Simulation summary

r²SCAN+D4 gives SiIF5 (Cm) a density of 3.16 g/cm3.